Calculated properties

Task: estimate the DFT-LDA result for orthorhombic B<sub>4</sub>ReU (Cmmm).
Answer: electronic density of states near the Fermi level (within about 0.4 eV) 0.737 states/eV per atom

Q: What does r2SCAN meta-GGA give for tetragonal CdGa<sub>11</sub>Sc<sub>4</sub> (P4/mmm) (middle pair)?
A: The electronic density of states near the Fermi level (within about 0.4 eV) is 0.324 states/eV per atom and the defect–defect interaction energy (negative if attractive) is 0.004 eV.